DFT results

ZrNbS3 [P1, triclinic] by r2SCAN+rVV10 => net magnetic moment μ 0.0 μB/atom
CoSnGe [Pc] by r2SCAN meta-GGA => net magnetic moment μ 0.0 μB/atom
V2MoSe6 [C2/m, monoclinic] by r2SCAN+rVV10 => net magnetic moment μ 0.0 μB/atom
Zr2SnSe5 [P3m1] by r2SCAN+rVV10 => density ρ 5.38 g/cm³, signed distance to the hull of all other phases (positive above) 30 meV per atom, crystal binding energy relative to isolated atoms 4.89 eV/atom
Sr2O(O3) [P42, tetragonal] by r2SCAN meta-GGA => net magnetic moment μ 0.0 μB/atom
Ca2Si [P4/n] by r2SCAN+rVV10 => calculated band gap Eg 0.6 eV [measured: Ca2Si (Pnma): band gap 0.9 eV (298 K, from conductivity slope or optical absorption edge, not stated which)]
LiAl2O4 [Fd-3m] by r2SCAN meta-GGA => cell volume per atom 9 Å³/atom
ScAl(OH)2F4 [Imma, orthorhombic] by GW (G0W0 from r2SCAN) => calculated band gap Eg 10.1 eV